HSE06 (relaxed in HSE06) run on substitutional nitrogen impurity (N_O) in amorphous In-Ga-Zn-O of composition In:Ga:Zn = 1:1:4, oxygen site, original nearest neighbors: Ga 1.82 Å, Zn 1.90 Å, Zn 1.94 Å (remark: a learned potential made the glass; not checked against measurements, and a related check on crystals missed; one site in one model) finished: V_O filling energy per ½N2 (charge 0 vacant, -1 occupied, ε_F at the CBM, negative if energy is released) = 0.35 eV, V_O filling energy per ½N2 (charge +2 vacant, -1 occupied, ε_F at the CBM, negative if energy is released) = -0.36 eV